| Compound | Symmetry | System | Method | Mean electron mass [electron masses] |
|---|---|---|---|---|
| AlNaTe₂ | I4/mcm, no. 140 | +4.5% [100] uniaxial strain | SCAN | 0.31 |